DFT results

Cu (Fm$\bar{3}$m, No. 225), adsorbed O* on the (100) facet, O adsorbed in the middle of the terrace on unreconstructed vicinal (9 $\bar{1}$ 1), binding to 4 terrace Cu, 11.4 Å wide terraces, one O every 7.6 Å along the [011] step direction by DFT-PBEsol -> height h above the ideal (unrelaxed) terrace 0.79 Å, shortest oxygen-copper distance 1.96 Å
Mo (Im-3m), adsorbed atomic F on the (110) surface, unreconstructed, with the step along [1-11], on the vicinal (5 4 -1) surface with terraces 11.5 Å wide, one F per 8.1 Å of step, with F in the terrace's middle, bonded to 2 Mo of the terrace by DFT-PBEsol -> height h above the ideal (unrelaxed) terrace 1.61 Å, shortest fluorine-molybdenum distance 2.11 Å